Simulation summary

[r²SCAN] AlGa (space group P4/mmm): density = 4.869 g/cm³, mean distance to the nearest neighbour = 2.829 Å, mean distance from Al to its 12 nearest neighbours = 2.860 Å, mean distance from Ga to its 12 nearest neighbours = 2.860 Å